Simulation summary

## Rb2LiAlF6 [P-3m1]
DFT (r2SCAN) results
atomic volume: 14.6 Å^3/atom

## RbBi2F7 [C2]
r2SCAN+rVV10 results
volumetric mass density: 6.40 g/cc
decomposition energy (negative if stable): 47 meV/atom
cohesive energy (E_coh): 3.94 eV atom⁻¹

## Ni3Zn [Pm-3m]
DFT (r2SCAN) results
largest atomic magnetic moment: 0.54 μB
magnetization: 0.39 T
modulus of the electron spin polarization P(EF): 57 %
energy of the lowest non-ferromagnetic order relative to the ferromagnetic state: 49 meV per magnetic atom

## Rb2Sn2O3 [R-3m]
G0W0 from r2SCAN, before the exciton results
calculated G₀W₀ quasiparticle gap (excitonic effects neglected): 2.54 eV